Computed values

Calculations on hydrogenation of the surface acac ligand to Hacac* by H2O*, leaving OH*, on Ru(10-15) (Hacac: acetylacetone (enol), acac: acetylacetonate) with optB88-vdW//rev-vdW-DF2 (remark: not checked against measurements) yield a reaction energy relative to isolated adsorbed species, without coadsorbate interactions of -0.22 eV.
With RPBE//rev-vdW-DF2, we obtain for the elementary step CH3N(CH3)CH2CN(CH2)CH3* + * → CH3N(CH2)CCH2* + N(CH3)2* on Si-terminated NiSi2(111) (remark: not checked against measurements) a reaction energy relative to isolated adsorbed species, without coadsorbate interactions of -0.81 eV.